Simulation summary

- GaAs, Au dopant on a Ga site (Au$_\text{Ga}$), in its lowest form at each charge: HSE06 change in formation energy at a hydrostatic volume change of -1.5% (charge -2, Fermi level at the valence band top) 42 meV, change in formation energy at a hydrostatic volume change of +1.5% (charge -2, Fermi level at the valence band top) -44 meV, change in formation energy at -2% biaxial strain in the (001) plane in the most favourable orientation (charge -2, Fermi level at the valence band top) -109 meV, change in formation energy at +2% biaxial strain in the (001) plane in the most favourable orientation (charge -2, Fermi level at the valence band top) -353 meV, change in formation energy at -1% strain under uniaxial stress along [110] in the most favourable orientation (charge -2, Fermi level at the valence band top) -104 meV, change in formation energy at +1% strain under uniaxial stress along [110] in the most favourable orientation (charge -2, Fermi level at the valence band top) -86 meV
- (100)-oriented β-ZrF$_{4}$ surface, reaction Zr* + NMe3(g) → Zr(NMe3)* at a top Zr atom (originally bonded to 6 F), 1.54 nm² cell: r2SCAN+rVV10 (remark: not checked against measurements) reaction energy of the ligand's uptake -1.79 eV
- the reaction CH3CH2I* → C2H5* + I* on Ir(111) precovered with 1.9 hfac per nm², 1.61 nm² cell, hfac: hexafluoroacetylacetonate: rev-vdW-DF2 (remark: this method missed its lab check on clean surfaces' barriers; further bonds break past the saddle) activation barrier from the adsorbed reactant 0.31 eV, reverse activation barrier from the separately adsorbed products 1.40 eV
- In-Ga-O in the amorphous phase (In:Ga at. ratio 1:2), O atom (neighbours Ga at 1.88 Å (which has 4 O), Ga at 1.88 Å (5 O), In at 2.20 Å (5 O); 2.26 Å from the defect) at an O vacancy (charge +2; the missing O was bonded to 2 In and 2 Ga; nearest metals In at 2.0 Å, Ga at 2.3 Å, Ga at 2.4 Å, In at 2.5 Å and In at 3.5 Å), 1 eV broadening, energy scale calibrated to ZnO's measured peak: r2SCAN with a full core hole (remark: not checked against measurements; a learned potential made the glass) peak cross-section of the O K-edge absorption (1st of 4 peaks) 1.08 Mb, peak cross-section of the O K-edge absorption (2nd of 4 peaks) 1.00 Mb, peak cross-section of the O K-edge absorption (3rd of 4 peaks) 0.70 Mb, peak cross-section of the O K-edge absorption (4th of 4 peaks) 0.53 Mb
- Ge, F interstitial paired with the O interstitial (F$_\text{i}$–O$_\text{i}$), at the measured lattice, charge -1, Cs symmetry, local vibrational mode: the 2nd highest of 2: RPBE (remark: the cell may be too small) harmonic wavenumber (64-site cell, one k-point) 444 cm-1
- N on O's site near the interface of amorphous Al2O3 on amorphous In3GaZn2O8, 0.1 Å into the amorphous In3GaZn2O8 from interface 1, at a site bonded to 1 Al + 1 Ga + 1 In: HSE06 (remark: one site in one model; its depth differs with its charge) net spin moment (charge state +4) 1 μB, length of the N atom's shortest bond, to O (charge state +4) 1.139 Å, intrinsic atomic orbital (IAO) charge of the N atom (charge state +4) 0.15 e, largest Hirshfeld spin of one atom, on N (charge state +4) 0.51 μB
- In(OH)$_{2}$(H$_{2}$O)–PH$_{2}$ + H2O (aqueous In–P cleavage, InP cluster model), 4 further explicit waters, in pure water, hydrolysis: r2SCAN-D4/SMD//B3LYP-D4 (remark: this method missed its lab check; includes the metal's uptake of water; the metal may hold too few waters) Gibbs energy of the reactant complex relative to the separated reactants (25 °C) -21.6 kJ/mol, Gibbs energy of the intermediate relative to the separated reactants (with the bond whole and no new group other than water on the metal, 25 °C) 13.1 kJ/mol
- amorphous-phase TiSi$_{2}$O$_{6}$, one CO2 molecule, at one cell's bottleneck, in a ring of 3 Ti, 5 Si and 8 O atoms, centred 2.22 Å from the nearest atom of the undisturbed glass, closest contact O to O 2.50 Å, at the transition state: r2SCAN+rVV10 (remark: a learned potential made the glass; bonds of the glass change; for the intact gas, which may also react with the glass; counted from a lower form of the glass) Bader charge of the molecule -0.04 e, longest bond length in the molecule 1.166 Å, largest displacement of an atom of the glass 0.77 Å, strain energy of the glass 0.58 eV